Simulation summary

Calculations on LiPbGaF6 (space group P312) with r2SCAN yield a nearest neighbours (Ga–F) of 1.90 Å, a nearest neighbours (Li–F) of 2.01 Å and a nearest neighbours (Pb–F) of 2.47 Å.
Calculations on MgAu8In2 (space group C2/m) with r2SCAN yield a nearest neighbours (Au–In) of 2.84 Å, a nearest neighbours (Mg–Au) of 2.85 Å and a nearest neighbours (Au–Au) of 2.86 Å.
Calculations on orthorhombic Zr₂Co₃Ga₄ (space group Fmmm) with r2SCAN yield a nearest neighbours (Co–Ga) of 2.44 Å and a nearest neighbours (Zr–Co) of 2.92 Å.
Calculations on monoclinic Y₂Ir₂Al (space group C2/c) with r2SCAN yield a nearest neighbours (Ir–Al) of 2.53 Å and a nearest neighbours (Y–Ir) of 2.91 Å.
Calculations on CaAgGe2 (space group P21/m) with r2SCAN yield a nearest neighbours (Ge–Ge) of 2.45 Å, a nearest neighbours (Ag–Ge) of 2.63 Å and a nearest neighbours (Ca–Ge) of 3.00 Å.
With r2SCAN, we obtain for hexagonal Zr₇Co₃ (space group P6₃mc) a nearest neighbours (Zr–Co) of 2.53 Å.
Calculations on MnSn5Se6 (space group C2/m) with r2SCAN+rVV10 yield a nearest neighbours (Mn–Se) of 2.74 Å and a nearest neighbours (Sn–Se) of 2.88 Å.
With r2SCAN+rVV10, we obtain for monoclinic RbSc₅Se₈ (space group C2/m) a nearest neighbours (Sc–Se) of 2.62 Å and a nearest neighbours (Rb–Se) of 3.61 Å.